Calculated properties

PBEsol ΔSCF on r²SCAN+rVV10 geometries predicts that a C atom (bonded to 3 H and C; one of 4 alike) of intact adsorbed SiH2(NEt2)2 on amorphous InGaZnO4 with 6.9 OH per nm² (coverage 0.43 per nm²) (remark: not checked against measurements; one small patch, and a learned potential made the glass; the surface is metastable, as it has a lower form; at best metastable, as a reacted form is lower; a bond of the surface opens) has a core-level C 1s binding-energy shift (relative to C bonded to 3 H and C in gaseous SiH2(NEt2)2) of -0.76 eV. ωB97M-V/C-PCM//B3LYP-D4 with no outer waters and a literature proton hydration energy predicts that the acid dissociation [Mn(C₂O₄)(H₂O)₄] ⇌ [Mn(C₂O₄)(OH)(H₂O)₃]⁻ + H⁺ in water (ligand, in any protonation state: oxalate) (remark: the same calculation in ωB97M-V/SMD missed its lab check) has a pKa at 25 °C of 12.1. LAK with a full core hole on r²SCAN geometries predicts that an O atom (neighbours Ga at 1.84 Å (which has 4 O), Ga at 1.90 Å (4 O), In at 2.11 Å (5 O); 2.45 Å from the defect) at an O vacancy (charge +2; the missing O was bonded to 2 In and 2 Ga; nearest metals Ga at 2.3 Å, In at 2.4 Å, Ga at 2.4 Å, In at 2.4 Å and Ga at 3.3 Å) in amorphous InGaO_x (In/Ga = 1/2) (remark: such values missed their lab check; a learned potential made the glass) has a shift of the onset of the O K-edge absorption (relative to the same atom without the defect) of -0.18 eV and a shift of the centroid of the O K-edge absorption (relative to the same atom without the defect) of -0.46 eV. r²SCAN with HSE06 band edges predicts that the Bi_Mg defect in sellaite (magnesium difluoride) (remark: a charge may not be stable) has a lowest stable charge of -3 e.